Computed values

With LDA, we obtain for a neutral Hf interstitial in MgHfNi2Bi2 in Fdd2 (24-atom cell, from the pure elements) (remark: doubtful: it includes the strain energy of another functional's geometry) a defect formation energy of 2.33 eV.

With PBEsol, we obtain for a neutral Ga vacancy (site 2 of 2) in CdGa4O7 in C2/c (24-atom cell, from the pure elements) a defect formation energy of 9.90 eV.

Calculations on a neutral magnesium monovacancy (6-fold site) in Ca3Mg7Zn2 in No. 12 (36-atom cell, chemical potentials of the pure elements) with MACE-MPA-0 (machine-learned potential) yield a defect formation energy of 0.96 eV.

With SG4, we obtain for a neutral nitrogen monovacancy (next to 1 In, 4 Sc and 1 Y) in Y2Sc5InN8 in No. 123 (32-atom cell, chemical potentials of the pure elements) a defect formation energy of 2.60 eV.